{"compound": "TiTaCo4Pt2", "space_group": "Pmm2", "system": "neutral vacant Co site (site 4 of 4), supercell size: 32 atoms, reference: pure elements", "method": "PET-OMat-S (machine-learned potential)", "formation energy [eV]": 1.44}
{"compound": "MgPb3SnS5", "space_group": "R3m", "method": "DFT-PBEsol", "remark": "without LO-TO splitting", "highest Γ-point phonon frequency [cm-1]": 275}
{"compound": "Ba2Sc2Au2TeSe5", "space_group": "Pm", "method": "DFT-HSE06", "remark": "doubtful: the cell and its end members may not have kept one structure", "ΔE_mix vs. P21/m BaScAuTe3 and P21/m BaScAuSe3 [meV per atom]": 34.44}
{"compound": "BaAu3Tl3", "space_group": "Pmmn", "method": "DFT-r2SCAN", "DOS within ~0.4 eV of EF [states/eV per atom]": 0.396}